orthorhombic Zn3SeTe2 [No. 44], (1 0 0) face, 8.4 Å film by MACE-MPA-0 (machine-learned potential) => surface energy 0.21 J m-2
tetragonal MoGeSi [No. 107], (1 1 0) face, 9.2 Å film by DFT-PBE (remark: doubtful: it includes the strain energy of another functional's geometry) => surface energy 1.89 J m-2
orthorhombic AlNi2Sb [No. 31], (1 0 0) face, 3.9 Å film by DFT-PBE => surface energy 1.22 J m-2
tetragonal ordered In0.75Ga0.25Te [No. 121], (1 0 0) face, 8.3 Å film by DFT-r2SCAN => surface energy 0.16 J m-2
trigonal B4N3P [No. 156], (11-20) face, 5.4 Å film by DFT-r2SCAN (remark: doubtful: it includes the strain energy of another functional's geometry) => surface energy -0.66 J m-2
TiCrP [P-62m], (10-10) surface, 5.5 Å film by DFT-PBE (remark: doubtful) => surface energy 2.49 J m-2
tetragonal ZrO2, (1 0 0) face, 7.2 Å film by MACE-MPA-0 (machine-learned potential) => surface energy 0.81 J m-2 [experimental value: ZrO2 (tetragonal, P42/nmc): mean surface energy 0.9 J/m² (nanostructure, surface enthalpy, nanocrystalline samples, area from XRD crystallite size, oxide melt solution calorimetry)]
tetragonal TaTiC2 [No. 123], (1 1 0) face, 4.4 Å film by DFT (LDA) (remark: doubtful: it includes the strain energy of another functional's geometry) => surface energy 2.24 J m-2
rhombohedral HfSiC2 [No. 160], (11-20) face, 6.6 Å film by DFT-PBE => surface energy 1.50 J m-2
monoclinic ordered GaP0.5As0.5 [No. 12], (0 0 1) face, 6.7 Å film by DFT-PBEsol => surface energy 0.68 J m-2
CdHgSeTe [P3m1], (11-20) surface, 6.8 Å film by SevenNet-l3i5 (machine-learned potential) => surface energy 0.12 J m-2
monoclinic ordered Cd0.5Zn0.5O [No. 8], (0 1 0) face, 5.1 Å film by MACE-MPA-0+D3(BJ) (machine-learned potential) => surface energy 1.03 J m-2
cubic CaB6 [No. 221], (1 1 0) face, 11.7 Å film by DFT (LDA) (remark: doubtful: it includes the strain energy of another functional's geometry) => surface energy 3.22 J m-2
Ga2AlPAs2 [P3m1], (11-20) surface, 5.9 Å film by DFT (LDA) (remark: doubtful: it includes the strain energy of another functional's geometry) => surface energy 0.94 J m-2
rutile-type SiO2, (0 0 1) face, 8.0 Å film by DFT-PBE (remark: doubtful: it includes the strain energy of another functional's geometry) => surface energy 2.41 J m-2 [experimental value: SiO2 (amorphous): mean surface energy 0.259 J/m² (296 K, surface in air, HF solution calorimetry)]
Cd2Hg2SeTe3 [P3m1], (11-20) surface, 9.1 Å film by DFT-PBEsol => surface energy 0.17 J m-2
KSb2 [C2/m], (010) surface, 8.4 Å film by DFT-PBE => surface energy 0.26 J m-2
Ta2NbN3 [P-62m], (10-10) surface, 4.5 Å film by DFT-PBEsol => surface energy 3.66 J m-2
monoclinic Ti5ZrN6 [No. 12], (0 1 0) face, 4.6 Å film by DFT (LDA) (remark: doubtful: it includes the strain energy of another functional's geometry) => surface energy 3.41 J m-2
rhombohedral BeGeAs2 [No. 160], (11-20) face, 3.8 Å film by DFT (LDA) => surface energy 0.78 J m-2
monoclinic Al4As3F3 [No. 8], (0 1 0) face, 7.9 Å film by DFT-PBE => surface energy 0.46 J m-2
rhombohedral FeNi [No. 166], (11-20) face, 5.0 Å film by EAM (force field) => surface energy 1.85 J m-2
monoclinic ordered TiSi0.5Ge1.5 [No. 5], (1 0 0) face, 6.4 Å film by DFT-PBE => surface energy 1.47 J m-2
B2 YMg, (1 1 0) face, 10.8 Å film by DFT-PBEsol (remark: doubtful: it includes the strain energy of another functional's geometry) => surface energy 1.04 J m-2